Simulation summary

Q: What does PBEsol give for Ba2PtAl2 (R-3m)?
A: The ħω_p (directional average) is 3.554 eV, the ωp (basal plane) is 3.924 eV, the free-carrier plasma energy in the c direction is 2.666 eV, the ρ × λ (directional average) is 15.77 10⁻¹⁶ Ω m², the resistivity–mean free path product in the basal plane is 13.54 10⁻¹⁶ Ω m² and the product of resistivity and electron mean free path along the c direction is 23.48 10⁻¹⁶ Ω m².